First-principles data

crystal; system; theory; remark; migration barrier of the Cu interstitial or interstitialcy (along [-101]) [eV]; migration barrier of the Cu interstitial or interstitialcy (along [1-21]) [eV]
Cu migration along the coincidence-lattice interface of Rh(111) with Si-terminated 3C-SiC(111); domain-matched at 4:3 surface unit cells, 30° twist, SiC carrying strains of 0.7% and 0.7%; RPBE; "the same calculation in r2SCAN missed its lab check; an idealized interface; may depend on the cell's width"; 0.51; 0.51